First-principles data

monoclinic Al2Nd4O9 by r2SCAN meta-GGA (remark: 4f moments left out) → magnetic moment 0.00 μB/atom
SnSF2 (No. 82) by r²SCAN+rVV10 → formation energy from the elements -1.78 eV per atom